SevenNet-l3i5 (machine-learned potential) gives cesium dichlorobromide (CsBrCl2) in R-3m a bulk modulus of 9 GPa.
RPA@r2SCAN gives CoScB2 in Amm2 (remark: doubtful: it includes the strain energy of another functional's geometry) a formation energy of -0.26 eV per atom.
HSE12s predicts that Cd2ScLaCs2S6 in Amm2 (2 + 2 superlattice) has a computed band gap of 3.42 eV.
DFT (LDA) predicts that ZnZrHfN in Amm2 (1 + 1 superlattice) (remark: doubtful: it includes the strain energy of another functional's geometry) has a formation energy of -1.38 eV per atom.
hybrid DFT (HSE06) predicts that Fe3Hf2As2 in R3m has a volume of 14.0 Å³ per atom.
hybrid DFT (HSE06) predicts that Au3InBi2 in I4/mmm has a density of states within about 0.4 eV of the Fermi level of 0.432 states/eV per atom.
DFT (r2SCAN) gives InCdPt10 in Cmmm (1 + 1 superlattice) a density of 18.97 g/cm³, a mean distance to the nearest neighbour of 2.789 Å, a lattice constant a of 4.015 Å, a lattice constant b of 12.05 Å, a lattice constant c of 7.885 Å and a mean distance from In to its 12 nearest neighbours of 2.825 Å.
AFQMC gives In2Se2TeS in Cm (1 + 1 superlattice) a cohesive energy of 3.051 eV/atom.